Simulation summary

BiNi$_2$Sc$_5$ (I4/mcm, #140), spin polarization neglected / r²SCAN / density 5.60 g/cc / cohesive energy 4.44 eV per atom / density of states at the Fermi energy 1.153 per eV per atom
K8Ag2MoS8 (C2) / r²SCAN / bulk modulus B 16 GPa
Rb2TlBi2F10 (Pmmm) / r²SCAN / net magnetization 0.00 Bohr magnetons per atom
CoGaSn2Sb3 (R-3m, No. 166) / r2SCAN+rVV10 / heat of formation 0.07 eV per atom
RhCrV$_4$ (P4$_2$/mmc, #131) / r²SCAN / net magnetization 0.09 Bohr magnetons per atom
Hf2NbO6 (P21/c) / r²SCAN / volume per atom 11.3 Å³ per atom
Ag$_3$BaP (Cmcm, #63) / r²SCAN / density 6.73 g/cc / energy above the convex hull of competing phases 243 meV atom⁻¹ / cohesive energy 3.10 eV per atom / density of states at the Fermi energy 0.20 per eV per atom
InC2 (P21/m) / r2SCAN+rVV10 / theoretical energy band gap 0.00 eV
ZnCuRhLa (Pmma, #51) / r2SCAN+rVV10 / volume per atom 17.8 Å³ per atom
Mg2Ti(CN2)N2 (P-3m1) / r2SCAN+rVV10 / heat of formation -1.18 eV per atom
ZrSbAs (P2/m) / r2SCAN+rVV10 / heat of formation -0.83 eV per atom
L12 Rh$_3$Sc / r²SCAN / ω$_{log}$ (r2SCAN) 17.7 meV / r2SCAN London penetration depth λ$_L$ in the clean limit 40 nm / coherence length ξ of the defect-free superconductor calculated with the r2SCAN functional 689 nm / twice the first moment of the Eliashberg function α²F(ω) in r2SCAN 158 meV²
W$_2$V$_2$SrRa$_3$O$_{12}$ (R$\bar{3}$, #148) / HSE / volume per atom 14.0 Å³ per atom
Ag$_3$V$_4$Ba$_3$ (Cmcm, #63) / r²SCAN / net magnetization 0.00 Bohr magnetons per atom
Sr$_5$O$_3$ (P$\bar{3}$, #147) / r²SCAN / density 3.83 g/cc / energy above the convex hull of competing phases 50 meV atom⁻¹ / cohesive energy 4.37 eV per atom / density of states at the Fermi energy 0.23 per eV per atom
Ta3MoS8 (Cm) / rev-vdW-DF2 / heat of formation -1.08 eV per atom